{"formula": "Ag3PTe4", "sg": "Pmn21", "xc": "HSE06", "calculated E_g (direct) [eV]": 0.64}
{"formula": "tetragonal Li8Ca", "sg": "I4/mmm, tetragonal", "xc": "r2SCAN", "ρ [g/cc]": 0.74, "ΔE vs. competing phases [meV atom⁻¹]": 32, "cohesive energy per atom [eV/atom]": 1.61, "Fermi-level density of states [per eV per atom]": 0.55}